Task: estimate the DFT-PBEsol result for AlAuTa in P63/mmc, No. 194.
Answer: N(E) within ~0.2 eV of E_F 0.645 states/eV per atom, G_H 76.80 GPa, VRH Young's modulus 202.2 GPa, elastic modulus C11 290.7 GPa, elastic modulus C12 154.4 GPa and elastic modulus C13 122.6 GPa

Q: What does CAM-B3LYP give for Li5O5V in C2/m, No. 12?
A: The calculated lowest direct band-gap energy E_dir is 6.019 eV, the G_H is 76.83 GPa, the VRH Young's modulus is 189.5 GPa, the polycrystalline Poisson's ratio ν (Hill average) is 0.233, the longitudinal sound velocity v_l (polycrystalline) is 8.701 km/s and the isotropic aggregate V_S is 5.131 km/s.

Task: estimate the DFT-HSE06 result for Mg2Pt3Ta in P4/mmm, No. 123.
Answer: N(E) within ~0.2 eV of E_F 0.347 states/eV per atom

Q: What does DFT-r2SCAN give for wurtzite cadmium(II) sulfide (uniaxial strain ∥ [0001]: -1%)?
A: The lattice parameter along the a axis is 4.178 Å, the unit-cell parameter c is 6.699 Å, the D_calc is 4.739 g/cm^3, the ⟨d_NN⟩ is 2.542 Å, the minimum first-shell distance around Cd is 2.542 Å and the maximum first-shell bond length around cadmium is 2.546 Å.
Experiment gives unstrained CdS (P63mc) a density of 4.82 g/cm³ (300 K). Experiment gives unstrained CdS (wurtzite, P63mc) a = 4.135, c = 6.749 Å (298 K).